Within LDA, sodium indium tungstate (P2/c) (P2/c configuration, 100% heteroatomic pairs) is found to have an energy relative to the P2/c ordering with 0% unlike pairs of 1.109 meV atom⁻¹.